α-cristobalite SiO2(101) with a single-silanol surface concentration of 4.9 × 10¹⁴ cm⁻², reaction O-SiH(NMe2)2* + tBuOH → O-SiH(NMe2)(OtBu)* + HNMe2 (co-reactant's ligand exchange; following O-H* + SiH(NMe2)3 → O-SiH(NMe2)2* + HNMe2; the grafted Si is bonded to one O of the surface), calculated in a cell of 1.63 square nanometers / rev-vdW-DF2//r2SCAN+rVV10 (remark: not checked against measurements) / ΔE_ads of the pre-reaction complex (negative when bound): -0.82 eV / overall reaction energy ΔE (isolated reactants → isolated products): -0.37 eV / overall reaction energy at the most favourable site found (isolated reactants → isolated products): -0.56 eV / net energy change for adsorption plus surface reaction, starting from separated reactants and excluding product desorption: -0.73 eV / energy required to desorb the gaseous product: 0.36 eV
clean m-HfO2(-111), F atom (bonded to Hf of the surface) of reacted SF4 (split into F3S (on Hf and O) and F (on Hf)), θ = 0.76 nm⁻² / r2SCAN on r2SCAN+rVV10 geometries (remark: other products may be lower) / ground-state Bader charge of F: -0.71 e / Bader charge on F in the core-hole state, including the charge of the hole: 0.03 e / extra electrons in the adsorbate's Bader volumes with the core hole relative to the ground state (overestimate of charge transfer): 0.23
silicon (100) surface (2×1) whose dimers each carry one hydrogen atom and one OH group, with all the groups on the same side of the row, N atom (in C12H31MoN4; bonded to 2 C and Mo; accepting an H bond from O) of reacted Mo(NtBu)2(NMe2)2 (turned into C12H31MoN4 (with H from the slab, on O)), θ = 0.42 nm⁻² / HSE06 ΔSCF on r2SCAN+rVV10 geometries (remark: not checked against measurements; the surface is metastable, as it has a lower form; other products may be lower) / N 1s core-level shift (CLS) vs. N bonded to 2 C and Mo in gas-phase Mo(NtBu)2(NMe2)2: -0.77 eV
alpha-aluminum oxide in R-3c, Ta in an interstitial position (Ta_{i}), charge -1, spin 1, about C1 symmetry, nucleus: O with 4 Al at 1.83 to 1.98 Å, 3.28 Å from the atom with the most spin / PBEsol on HSE06 geometries (remark: this charge is never the stable one; the ground state is unsure) / isotropic hyperfine parameter a for ¹⁷O: -9.39 MHz / ¹⁷O anisotropic HFCC A_aniso (A∥ = A_iso + 2A_aniso): -1.49 MHz / ¹⁷O quadrupolar coupling constant CQ: 2.02 MHz / spin-up minus spin-down electron count in the atom's Voronoi cell: 0.026 electrons
ruthenium metal in P63/mmc, Ti_Ru + B_i defect complex, 96 atoms in the defect-free supercell / r2SCAN (remark: not checked against measurements; only an order of magnitude, with no vibrational entropy) / log10 of the equilibrium association constant K = [XY]/([X][Y]) in dilute solution at 100 °C (pair and free-solute concentrations per host atom): 3.2 / log10 of the equilibrium association constant K = [XY]/([X][Y]) in dilute solution at 400 °C (pair and free-solute concentrations per host atom): 2.3
thermal ALD cycle MoCl4 / purge / HCOOH / purge for Mo on Mo(111), doses: 10 Pa for 2 s then 100 Pa for 10 s, with 5 s purges / a mean-field microkinetic model on r2SCAN+rVV10//rev-vdW-DF2 (worse than guessing on published processes) (remark: this model missed its lab check; saturation is unsure, as dense layers rebuild the surface; etching; that may be false, as this functional puts deposition too far uphill) / net Mo deposition per ALD cycle at 300 °C: -0.56 atoms/nm² / net Mo deposition per ALD cycle at 400 °C: -0.88 atoms/nm²
amorphous indium gallium zinc oxide with an atomic ratio of In:Ga:Zn = 5:1:6, O atom (bonded to 2 In and 2 Zn; 2.95 Å from the defect) at interstitial H (charge -1; as H on metal; nearest metals Zn at 1.7 Å, Zn at 1.8 Å, Zn at 2.9 Å, Zn at 2.9 Å and In at 3.1 Å) / r2SCAN (remark: not checked against measurements; a learned potential made the glass; usually not the lowest form at this charge; without the cell's charged background, about 0.2 eV higher per unit of positive charge; with the core hole its sign may differ) / initial-state oxygen 1s core-electron binding energy minus its mean value in the film without defects: -0.27 eV / ΔEB(O 1s, initial state) with respect to the same site in the defect-free cell: -0.17 eV
Ga2O3 in the amorphous state, O atom (of a hydroxyl; neighbours Ga at 1.90 Å (which has 5 O), Ga at 2.10 Å (6 O); H at 0.973 Å; 0.97 Å from the defect) at interstitial H (charge +1; as a hydroxyl; nearest metals Ga at 2.3 Å, Ga at 2.6 Å, Ga at 2.7 Å, Ga at 2.7 Å and Ga at 2.9 Å) / LAK ΔSCF on r2SCAN geometries (remark: a learned potential made the glass; without the cell's charged background, about 0.2 eV higher per unit of positive charge) / O 1s core-level shift (CLS) from the mean O binding energy in the pristine film: 1.45 eV